crystal & space group & method & result & measured \\
\hline
Hf$_{3}$TaC$_{2}$N$_{2}$ & Cmmm, orthorhombic & DFT-HSE06 & theoretical energy gap 0.0 eV & - \\
rock-salt MgSe & Fm$\bar{3}$m, cubic & PET-OMat-S (machine-learned potential) & formation energy from the elements -1.2 eV/atom & formation enthalpy -1.411 eV/atom (rocksalt, 298 K) \\